{"formula": "ScInGa2O6", "sg": "Cm, monoclinic", "xc": "GGA-PBEsol", "E_mix (ref. InGaO3 and ScGaO3, both Cm) [meV per atom]": 6.626}